Calculated properties

1. gas-phase reaction Al(CH3)3 + Si(OH)2(OSiH3)2 → Al(OSi(OH)(OSiH3)2)(CH3)2 + CH4, second reactant: a molecular model of a geminal silanol; surface modeled: silica: ωB97X-D3(BJ) (remark: the new group bends back onto the metal, which a surface may not allow) Mayer bond order of the new Al-O bond in the first product 0.83